Computed values

Calculations on Mo₄SnPb₃O₁₆ (R3) with DFT-LDA (remark: doubtful: it includes the strain energy of another functional's geometry) yield a heat of formation of -1.86 eV per atom.
With r²SCAN, we obtain for Ba₄SbICl₄ (Cm) a lattice parameter a of 19.16 Å, a lattice parameter b of 4.930 Å, a c of 8.257 Å, a crystal density of 4.004 g/cm³, an average nearest-neighbor distance ⟨dNN⟩ of 3.201 Å and a β angle of the conventional unit cell of 91.52 deg.
Calculations on SrB2C2 (I4/mcm) with PBEsol+D3(BJ) yield a heat of formation of -0.33 eV per atom.
Calculations on LaYCu₂In₆ (Amm2) with r²SCAN yield an electronic DOS in a window of about ±0.2 eV centered on the Fermi energy of 0.259 states/eV per atom.
Calculations on CmNi₂ (Fd3̄m) with r²SCAN (remark: not the ground state) yield an incompressibility of 129 GPa.
With GGA-PBEsol, we obtain for MgLaZnIn₂ (I4mm) a volume of 23.6 Å³/atom.
Calculations on Zr2GaN (R3m) with GGA-PBEsol yield an electronic DOS in a window of about ±0.2 eV centered on the Fermi energy of 0.395 states/eV per atom, an average Fermi velocity of 4.384 10⁵ m/s, a shear modulus (VRH average) of 95.58 GPa, a Young's modulus (Voigt–Reuss–Hill average) of 237.6 GPa, an elastic stiffness constant C11 of 282.9 GPa and an elastic stiffness constant C12 of 84.20 GPa.
With r2SCAN+D3(BJ)-ATM, we obtain for LiBiTi₂O₆ (P4mm) (remark: without LO-TO splitting) an ω_max(Γ) of 812 cm⁻¹.
Calculations on Sc₂ZnO₄ (R3m) with r2SCAN-L yield a heat of formation of -3.03 eV per atom.
Calculations on HfTe₂ (P6₃mc) with r2SCAN+rVV10 yield a lattice parameter a of 3.971 Å, a c of 13.76 Å, a crystal density of 7.664 g/cm³ and an average nearest-neighbor distance ⟨dNN⟩ of 2.882 Å.
Calculations on RhPtCuAl (Pmmm) with HSE yield a vt (polycrystal) of 2.617 km/s and a ΘD (elastic) of 368.4 K.
With HSE, we obtain for ordered Ga₀.₂₅Al₀.₇₅P₀.₅As₀.₅ (Pmm2) (at 4.5 gigapascals) a volume of 20.6 Å³/atom.